{"formula": "β-Si3N4(0001) with 6.0 NH2 and 6.0 NH per nm²", "case": "reaction N-Zr(NH2)2(NMe2)* + NH3 → N-Zr(NH2)3* + HNMe2 (co-reactant's ligand exchange; following N-H* + Zr(NMe2)4 → N-Zr(NMe2)3* + HNMe2 and then N-Zr(NMe2)3* + NH3 → N-Zr(NH2)(NMe2)2* + HNMe2 and then N-Zr(NH2)(NMe2)2* + NH3 → N-Zr(NH2)2(NMe2)* + HNMe2; the grafted Zr is bonded to one N, one NH and one NH2 of the surface), 1.50 nm² cell", "xc": "r2SCAN+rVV10", "TS bond length of the new H-N bond [Å]": 1.31, "TS bond length of the new Zr-N bond [Å]": 2.41, "TS bond length of the scissile N-H bond [Å]": 1.28, "TS bond length of the scissile Zr-N bond [Å]": 2.31, "lower bound on the imaginary barrier frequency ω‡ [1/cm]": 1068}